DFT results

Al(N(CH₃)₂)Cl on the Al-terminated Al₃Ti(110) surface by r²SCAN+rVV10//rev-vdW-DF2 (remark: the same calculation in rev-vdW-DF2 missed its lab check) => formation energy w.r.t. Al(s) + CH₄(g) + NH₃(g) + HCl(g) + H₂(g) -1.26 eV
N(CH₃)₂(ads) on θ-CuAl₂(001) (Al-term., 13.7 O/nm² preadsorbed), in-plane cell area 1.46 nm² by optB88-vdW//rev-vdW-DF2 (remark: the same calculation in rev-vdW-DF2 missed its lab check on clean surfaces; the surface itself rearranges; the layer rearranges into a lower form than its reference; the layer has a lower arrangement that the search missed; may include a further rebuilding of the surface) => reaction energy to form it from the gases CH₄, NH₃ and H₂ -0.50 eV, change in adsorption energy relative to the clean surface (positive = weaker binding) -1.26 eV
Ru(cyclo[CCHCHCHCHCH]) adsorbed on Ru/Si-terminated CsCl-type RuSi(110) by optB88-vdW//rev-vdW-DF2 (remark: the same calculation in rev-vdW-DF2 missed its lab check) => formation energy with Ru(s), CH₄(g) and H₂(g) as reference states 7.40 eV
CH2CHCH2 adsorbed on Al/Co-terminated CoAl(110) by r²SCAN+rVV10//rev-vdW-DF2 (remark: the same calculation in rev-vdW-DF2 missed its lab check; the slab's lower magnetic state isn't used) => energy of formation from CH₄(g) and H₂(g) 2.15 eV
nitrogen-on-oxygen substitutional defect in InGaZnO₄ (amorphous, low density, 5.53 g/cm³), O position, pre-defect bond distances (Å): 1.86 (Ga), 1.94 (Zn), 2.32 (In), 2.40 (In), E_C − E_F = 0, ref. ½N₂ and ½O₂ by HSE06 hybrid DFT (remark: a learned potential made the glass; not checked against measurements, and a related check on crystals missed; a single hole may be bound too weakly; one site in one model) => charged-state formation energy (q = 0) 4.96 eV
substitutional Cl at the O site in a-InGaZnO with In:Ga:Zn = 2:3:1, averaged over sites, E_F = CBM, ½Cl₂ and ½O₂ references by HSE06 hybrid DFT (remark: a learned potential made the glass; not checked against measurements) => charged-state formation energy (q = +1) 2.19 eV
H_ad on the Hf/N-terminated (100) facet of HfN by r²SCAN+rVV10//rev-vdW-DF2 (remark: the same calculation in rev-vdW-DF2 missed its lab check; the program warned about an electronic state) => ΔE_f (vs. H₂(g)) -0.57 eV
SiH₃SiH/ScSi(010) (Sc/Si-terminated, axis convention c < a < b) by RPBE//rev-vdW-DF2 (remark: the same calculation in rev-vdW-DF2 missed its lab check) => energy of formation from SiH₄(g) and H₂(g) -0.67 eV